Within transition-state theory on r²SCAN+rVV10, tricarbonyl(trimethylenemethane)ruthenium adsorbed on a full inhibitor layer of acetic acid (bound by AcOH + OH* → C2H3O2* + H2O; 5.4 per nm²) on amorphous Al2O3 surface with an OH density of 7.2 nm⁻² (1.11 nm² surface unit cell, gas-phase pressure of 10 Pa) (remark: not checked against measurements; one patch of a glass that a learned potential made; the reference layer relaxed to a lower form; the slab has a lower form; with estimated vibrations) is found to have a log10 of the equilibrium fractional coverage by the intact molecule, ignoring reactions (250 °C) of -9.2.
Tricarbonyl(trimethylenemethane)ruthenium adsorbed on a full inhibitor layer of aniline (bound by aniline + OH* → C6H6N* + H2O; 2.7 per nm²), less one molecule per cell, on amorphous TiO2 surface with an OH density of 4.1 nm⁻² (1.46 nm² surface unit cell, gas-phase pressure of 10 Pa) was studied in transition-state theory on r²SCAN+rVV10 (remark: not checked against measurements; one patch of a glass that a learned potential made; with estimated vibrations), where its log10 of the equilibrium fractional coverage by the intact molecule, ignoring reactions (250 °C) equals -7.0.
Bis(cyclopentadienyl)dimethylhafnium adsorbed on amorphous SiO2 with 4.1 OH per nm² (1.45 nm² cell, gas at 10 Pa) was studied in transition-state theory on rev-vdW-DF2//r²SCAN+rVV10 (remark: not checked against measurements; one patch of a glass that a learned potential made; the slab has a lower form), where its log10 of the equilibrium fractional coverage by the intact molecule, ignoring reactions (250 °C) equals -4.8.
GeH4 adsorbed on pristine Si(100) with tilted dimers in a p(2×2) arrangement (1.18 nm² surface unit cell, gas-phase pressure of 10 Pa) was studied in transition-state theory on r²SCAN+rVV10, where its log10 of the equilibrium fractional coverage by the intact molecule, ignoring reactions (250 °C) equals -6.6.
Within transition-state theory on optB88-vdW//r²SCAN+rVV10, tricarbonyl(trimethylenemethane)ruthenium adsorbed on a full inhibitor layer of ethanol (bound by EtOH → C2H5O* + ½ H2; 4.2 per nm²), less one molecule per cell, on Pt(111) (clean surface) (1.67 nm² surface unit cell, gas-phase pressure of 10 Pa) (remark: not checked against measurements; with estimated vibrations) is found to have a log10 of the equilibrium fractional coverage by the intact molecule, ignoring reactions (250 °C) of -6.8.
Within transition-state theory on optB88-vdW//r²SCAN+rVV10, (dimethylamino)trimethylsilane adsorbed on Si0.5Ge0.5(100)-(2×1), with one H on each dimer atom (1.22 nm² cell, gas at 10 Pa) (remark: not checked against measurements; one random arrangement of the alloy) is found to have a log10 of the equilibrium fractional coverage by the intact molecule, ignoring reactions (250 °C) of -7.6.
MoCl5 adsorbed on a full inhibitor layer of benzoic acid (bound by PhCOOH + NH2* → C7H5O2* + NH3; 4.3 per nm²) on amorphous Si3N4 surface with 4.3 NH2 nm⁻² and 4.3 NH nm⁻² (1.16 nm² surface unit cell, gas-phase pressure of 10 Pa) was studied in transition-state theory on rev-vdW-DF2//r²SCAN+rVV10 (remark: not checked against measurements; one patch of a glass that a learned potential made; the slab has a lower form; with estimated vibrations), where its log10 of the equilibrium fractional coverage by the intact molecule, ignoring reactions (400 °C) equals -9.1.
Within transition-state theory on r²SCAN+rVV10, RuO4 adsorbed on a full inhibitor layer of 1,2,4-triazole (bound by triazole → C2H2N3* + ½ H2; 5.4 per nm²) on Cu(111) (clean surface) (1.48 nm² surface unit cell, gas-phase pressure of 10 Pa) (remark: not checked against measurements; it binds more strongly between the inhibitors; with estimated vibrations) is found to have a log10 of the equilibrium fractional coverage by the intact molecule, ignoring reactions (250 °C) of -7.6.
Within transition-state theory on optB88-vdW//r²SCAN+rVV10, triethylaluminium adsorbed on a full inhibitor layer of (dimethylamino)trimethylsilane (bound by SiMe3(NMe2) → SiC5H14N* + ½ H2; 1.9 per nm²), less one molecule per cell, on Ru(0001) (clean surface) (1.57 nm² surface unit cell, gas-phase pressure of 10 Pa) (remark: not checked against measurements; with estimated vibrations) is found to have a log10 of the equilibrium fractional coverage by the intact molecule, ignoring reactions (250 °C) of 0.0.
Within transition-state theory on optB88-vdW//r²SCAN+rVV10, bis(ethylcyclopentadienyl)ruthenium adsorbed on a full inhibitor layer of (dimethylamino)trimethylsilane (bound by SiMe3(NMe2) + H* → SiC3H9* + C2H7N; 3.4 per nm²), less one molecule per cell, on amorphous InGaZnO4 surface with an OH density of 6.9 nm⁻² (1.16 nm² surface unit cell, gas-phase pressure of 10 Pa) (remark: not checked against measurements; one patch of a glass that a learned potential made; the slab has a lower form; with estimated vibrations) is found to have a log10 of the equilibrium fractional coverage by the intact molecule, ignoring reactions (250 °C) of -5.4.
MoO2Cl2 adsorbed on a full inhibitor layer of acetic acid (bound by AcOH + OH* → C2H3O2* + H2O; 4.5 per nm²), less one molecule per cell, on hydroxylated monoclinic ZrO2(-111) with 4.5 bridging OH nm⁻² (1.33 nm² surface unit cell, gas-phase pressure of 10 Pa) was studied in transition-state theory on ωB97M-V//r²SCAN+rVV10 (remark: not checked against measurements; with estimated vibrations), where its log10 of the equilibrium fractional coverage by the intact molecule, ignoring reactions (400 °C) equals 0.0.
Within transition-state theory on optB88-vdW//r²SCAN+rVV10, bis(cyclopentadienyl)ruthenium adsorbed on TiN(111), with a full layer of F in the places of the next N (0.93 nm² cell, gas at 10 Pa) (remark: not checked against measurements) is found to have a log10 of the equilibrium fractional coverage by the intact molecule, ignoring reactions (250 °C) of -7.3.
Within transition-state theory on rev-vdW-DF2//r²SCAN+rVV10, tricarbonyl(trimethylenemethane)ruthenium adsorbed on a full inhibitor layer of pyridine (bound by pyridine → C5H4N* + ½ H2; 4.6 per nm²), less one molecule per cell, on Mo(110) (clean surface) (1.54 nm² surface unit cell, gas-phase pressure of 10 Pa) (remark: not checked against measurements; with estimated vibrations) is found to have a log10 of the equilibrium fractional coverage by the intact molecule, ignoring reactions (250 °C) of -10.2.
Within transition-state theory on ωB97M-V//r²SCAN+rVV10, (cyclopentadienyl)tris(dimethylamido)hafnium adsorbed on a full inhibitor layer of butanoic acid (bound by nPrCOOH + OH* → C4H7O2* + H2O; 5.0 per nm²) on amorphous HfO2 surface with an OH density of 6.7 nm⁻² (1.19 nm² surface unit cell, gas-phase pressure of 10 Pa) (remark: not checked against measurements; one patch of a glass that a learned potential made; with estimated vibrations) is found to have a log10 of the equilibrium fractional coverage by the intact molecule, ignoring reactions (250 °C) of -6.8.
Within transition-state theory on rev-vdW-DF2//r²SCAN+rVV10, (cyclopentadienyl)tris(dimethylamido)hafnium adsorbed on a full inhibitor layer of butylamine (bound by BuNH2 → C4H10N* + ½ H2; 6.1 per nm²), less one molecule per cell, on W(110) (clean surface) (1.48 nm² surface unit cell, gas-phase pressure of 10 Pa) (remark: not checked against measurements; with estimated vibrations) is found to have a log10 of the equilibrium fractional coverage by the intact molecule, ignoring reactions (250 °C) of -10.0.
Within transition-state theory on optB88-vdW//r²SCAN+rVV10, MoF6 adsorbed on bare Co(0001) (0.84 nm² cell, gas at 10 Pa) (remark: not checked against measurements) is found to have a log10 of the equilibrium fractional coverage by the intact molecule, ignoring reactions (250 °C) of 0.0.